First-principles data

| formula | symmetry | system | functional | remark | surface energy σ [J m-2] |
|---|---|---|---|---|---|
| orthorhombic V5Si (100) surface | Cmmm, No. 65 | 6.1 Å film | SevenNet-0 (machine-learned potential) | - | 2.57 |
| MoAs2 | C2/m | (110) surface, 9.1 Å film | DFT-PBEsol | - | 1.30 |
| cubic MgZrPtPd (110) surface | F-43m, No. 216 | 6.9 Å film | EAM (force field) | - | 1.46 |
| Ti6CoSe2 | P-62m | (10-10) surface, 5.9 Å film | hybrid DFT (HSE06) | doubtful: it includes the strain energy of another functional's geometry | 1.56 |
| TlCdBr3 | Pnma | (001) surface, 22.8 Å film | hybrid DFT (HSE06) | - | 0.07 |
| rhombohedral Pb4CdS3Se2 (11-20) surface | R3m, No. 160 | 6.2 Å film | hybrid DFT (HSE06) | doubtful: the cell's symmetry or starting geometry may have kept it from a lower structure | 0.41 |
| Ni3In | I4/mmm | (100) surface, 7.5 Å film | PET-OMat-S (machine-learned potential) | - | 1.63 |
| tetragonal Ba2HfO4 (001) surface | I4/mmm, No. 139 | 20.0 Å film | DFT (r2SCAN) | - | 0.59 |
| tetragonal VPd2Cu (110) surface | P4/mmm, No. 123 | 9.6 Å film | DFT-PBEsol | - | 2.10 |
| tetragonal Ta5Mo4 (110) surface | I4/mmm, No. 139 | 6.8 Å film | EAM (force field) | - | 2.15 |
| L12 YbTl3 (111) surface | - | 10.9 Å film | r²SCAN+rVV10 | - | 0.67 |
| tetragonal SrFe2P2 (101) surface | I4/mmm, No. 139 | 10.7 Å film | DFT-PBEsol | - | 1.74 |
| rhombohedral Ti4C3Bi (11-20) surface | R-3m, No. 166 | 6.3 Å film | hybrid DFT (HSE06) | doubtful: it includes the strain energy of another functional's geometry | 2.35 |
| rhombohedral FePd3 (11-20) surface | R-3m, No. 166 | 6.8 Å film | hybrid DFT (HSE06) | doubtful: it includes the strain energy of another functional's geometry | 1.49 |
| cubic Ti6Sn2O (111) surface | Fm-3m, No. 225 | 14.3 Å film | SevenNet-l3i5 (machine-learned potential) | - | 1.25 |
| tetragonal BaPdInSn2 (100) surface | I4mm, No. 107 | 9.7 Å film | hybrid DFT (HSE06) | doubtful: it includes the strain energy of another functional's geometry | 0.66 |
| AgInTe2 | Pna21 | (010) surface, 13.6 Å film | N12-SX | doubtful: it includes the strain energy of another functional's geometry | 0.20 |
| tetragonal TiNb3C2N2 (100) surface | I4/mmm, No. 139 | 4.4 Å film | DFT (r2SCAN) | - | 1.54 |
| AgBO2 | C2/c | (100) surface, 8.7 Å film | hybrid DFT (HSE06) | - | 0.58 |
| tetragonal NbPd7 (100) surface | I4/mmm, No. 139 | 5.9 Å film | r²SCAN+SOC | doubtful: it includes the strain energy of another functional's geometry | 1.97 |
| tetragonal Nb4VMn5 (110) surface | P4/mmm, No. 123 | 8.5 Å film | PET-OMat-S (machine-learned potential) | - | 2.35 |
| monoclinic La2Rh2Zn (001) surface | C2/c, No. 15 | 7.7 Å film | optB88-vdW | doubtful: it includes the strain energy of another functional's geometry | 1.56 |
| tetragonal ZrPd2Au (100) surface | I4/mmm, No. 139 | 8.1 Å film | r²SCAN+SOC | doubtful: it includes the strain energy of another functional's geometry | 1.96 |
| cubic VMo3 (110) surface | Fm-3m, No. 225 | 6.5 Å film | DFT (r2SCAN) | - | 3.18 |